Ba2ZrTiO6 [P4/mmm], -0.75% biaxial strain in the (001) plane by optB88-vdW => computed smallest direct gap 2.304 eV
51R-SiC, ε = +1.5% along [0001], all other strain components zero by r2SCAN => mean distance to the nearest neighbour 1.890 Å, shortest distance from C to its first shell of neighbours 1.889 Å, longest distance from C to its first shell of neighbours 1.916 Å